First-principles data

scalar-relativistic Hartree-Fock predicts that the isolated neutral Zr–Rh diatomic system (lowest potential curve found, separated-atom asymptote set to zero) (remark: not checked against measurements) has an interatomic potential at 1.3 Å of 40.76 eV, an interatomic potential at 1.4 Å of 24.29 eV, an interatomic potential at 1.5 Å of 14.23 eV, an interatomic potential at 1.6 Å of 7.961 eV, an interatomic potential at 1.8 Å of 2.349 eV and an interatomic potential at 2 Å of 0.911 eV.
scalar-relativistic Hartree-Fock gives an isolated pair of neutral Sn and Tl atoms (lowest electronic state found, relative to the separate atoms) (remark: not checked against measurements; lacks spin-orbit coupling, which matters here) an interatomic potential at 2 Å of 5.457 eV, an interatomic potential at 2.2 Å of 1.798 eV, an interatomic potential at 2.4 Å of 0.032 eV and an interatomic potential at 2.6 Å of -0.794 eV.
scalar-relativistic MP2 predicts that the isolated neutral Sb–Ta diatomic system (lowest potential curve found, separated-atom asymptote set to zero) (remark: not checked against measurements; lacks spin-orbit coupling, which matters here) has an interatomic potential at 1.1 Å of 185.3 eV, an interatomic potential at 1.2 Å of 121.9 eV, an interatomic potential at 1.3 Å of 80.10 eV, an interatomic potential at 1.4 Å of 52.53 eV, an interatomic potential at 1.5 Å of 34.37 eV and an interatomic potential at 1.6 Å of 22.19 eV.
scalar-relativistic PBE0 predicts that an isolated pair of neutral Zn and La atoms (lowest electronic state found, relative to the separate atoms) (remark: not checked against measurements) has an interatomic potential at 1.3 Å of 49.50 eV, an interatomic potential at 1.4 Å of 33.68 eV, an interatomic potential at 1.5 Å of 23.04 eV, an interatomic potential at 1.6 Å of 15.87 eV, an interatomic potential at 1.8 Å of 7.668 eV and an interatomic potential at 2 Å of 3.517 eV.